- AlN(0001), with three F for every four top Al atoms, surface Al atom (bonded to 3 N, and to Cl of the adsorbate; 1.8 Å below the adsorbate-free surface's top heavy atom; one of 2 alike) beside intact adsorbed SiH2Cl2, coverage 1.00 per nm²: HSE06 ΔSCF on r2SCAN+rVV10 geometries (remark: its lab check passed, but had no case like this; the slab has an unscreened polarization field; the slab's own field lowers the top's lines by roughly 0.55 eV against the substrate's; its calibration, in a metal, may not carry over; at best metastable, as a reacted form is lower; a bond of the surface opens) Al 2p3/2 binding energy (referenced to the vacuum level of the adsorbate-free surface, calibrated to one measured line) 80.46 eV
- bare, unpassivated amorphous Al2O3, surface Al atom (bonded to 3 O, and to N of the adsorbate; 0.1 Å below the adsorbate-free surface's top heavy atom) beside intact adsorbed SiMe3(NMe2), coverage 0.90 × 10¹⁴ cm⁻²: HSE06 ΔSCF on r2SCAN+rVV10 geometries (remark: its lab check passed, but had no case like this; one small patch, and a learned potential made the glass; its calibration, in a metal, may not carry over; at best metastable, as a reacted form is lower) Al 2p3/2 binding energy (referenced to the vacuum level of the adsorbate-free surface, calibrated to one measured line) 78.98 eV